Computed values

1. NbRh4Ti5 [P4/mmm]: r2SCAN meta-GGA plasma frequency 4.20 eV, rms Fermi velocity 3.35 ×10⁵ m/s, resistivity times mean free path 9.90 ×10⁻¹⁶ Ω m², lowest plasma frequency 2.02 eV, highest plasma frequency 4.94 eV, resistivity times mean free path along best axis 7.18 ×10⁻¹⁶ Ω m²
2. selenium disulfide (SeS2) [P1]: r²SCAN+rVV10 elastic constant (C11) 11.7 GPa, elastic constant (C12) 9.8 GPa, elastic constant (C13) 5.9 GPa, elastic constant (C22) 20.2 GPa, elastic constant (C23) 5.6 GPa, elastic constant (C33) 23.0 GPa
3. CuFe2Pt2 [C2/m]: r2SCAN meta-GGA site moments (Fe) 3.22 μB, site moments (Pt) 0.37 μB, site moments (Cu) 0.05 μB
4. Br6HgNbRb2 [R-3m]: r²SCAN+rVV10 calculated least direct gap 0.23 eV, calculated band gap with spin-orbit coupling 0.23 eV
5. Cl6LiPuSn [P-31c]: r²SCAN+U sizes of spin moments (with spin-orbit coupling, Pu) 4.56 μB, net spin moment (with spin-orbit coupling) 4.85 μB per formula unit
6. CrRh3Pt2 [Cmmm]: r2SCAN meta-GGA mean Bader basin volume (Cr) 9.6 Å³, mean Bader basin volume (Rh) 14.4 Å³, mean Bader basin volume (Pt) 16.0 Å³
7. In3KS5 [C2/m]: r2SCAN meta-GGA hole mass (at 7° from a) 0.86 m_e, hole mass (along b) 1.6 m_e, hole mass (at 7° from the normal to the ab plane) 5.5 m_e
8. Ra2LuTaO6 [Fm-3m]: r2SCAN meta-GGA energy above hull 0.0 meV/atom, cohesive energy 6.64 eV/atom, density 9.88 g/cm³, formation energy with spin-orbit coupling -3.410 eV/atom
9. C6H6N2S [P2_1/c]: r²SCAN+SOC r2SCAN gap with the coupling 2.46 eV
10. GeMn2Ti [Fm-3m]: r²SCAN+SOC spin magnetisation 1.01 T
11. Bi6Ti3MoO18 [P1]: r2SCAN meta-GGA mean Bader basin volume (Bi) 17.9 Å³, mean Bader basin volume (Ti) 7.2 Å³, mean Bader basin volume (Mo) 8.6 Å³, mean Bader basin volume (O) 12.8 Å³
12. Ge3Li2Sr2 [Cmcm]: r2SCAN meta-GGA reflectance (450 nm) 40 %, reflectance (550 nm) 33 %, reflectance (633 nm) 30 %, reflectance (650 nm) 30 %
13. Al5CaCu3 [Cmcm]: r2SCAN meta-GGA permittivity at 633 nm (ε1) -3.8, permittivity at 633 nm (ε2) 26
14. AuLa2Rh3Sb4 [P-4m2]: r2SCAN meta-GGA nearest neighbours (Rh–Sb) 2.58 Å, nearest neighbours (Au–Sb) 2.73 Å, nearest neighbours (La–Sb) 3.47 Å
15. C11H11CuNO7 [P-1]: r²SCAN+rVV10 energy above hull 163 meV/atom, cohesive energy 5.02 eV/atom, density 1.94 g/cm³
16. Br2ILi3 [Imm2]: r²SCAN+SOC r2SCAN gap with the coupling 4.76 eV
17. Li4Pa3Se8 [R-3m]: r²SCAN+rVV10 net moment 0.00 μB/atom
18. Sc2MoMn3 [C2/m]: r2SCAN meta-GGA largest spin moment within a sphere 3.31 μB
19. Y3Fe2 [P4/mbm]: r2SCAN meta-GGA site moments (Fe) 2.64 μB
20. Bi2CoO6 [P4_2/mnm]: r²SCAN+U mean Bader charge (Bi) 2.60 e, mean Bader charge (Co) 1.52 e, mean Bader charge (O) -1.12 e
21. Al12BaIr6 [R-3m]: r2SCAN meta-GGA electrons per atom (filled shells, Ba 5p) 5.9, band centre from the Fermi level (filled shells, Ba 5p) -13.69 eV, electrons per atom (filled shells, Ir 5d) 8.3, band centre from the Fermi level (filled shells, Ir 5d) -2.93 eV, electrons per atom (filled shells, Al 3p) 2.1, band centre from the Fermi level (filled shells, Al 3p) -3.66 eV
22. ClF5In2Si [I4mm]: r2SCAN meta-GGA energy of formation -2.47 eV/atom
23. mozartite CaHMnO5Si: r²SCAN+U Curie temperature 48 K, mean field temperature 133 K, Curie Weiss temperature 133 K, magnon bandwidth 35 meV, spin wave stiffness 20 meV Å², exchange stiffness 0.35 pJ/m
24. Ca2PtSn2 [C2/m], 119Sn nuclear gamma resonance (NGR) spectrum: r2SCAN meta-GGA mean isomer shift against CaSnO3 or SnO2 1.89 mm/s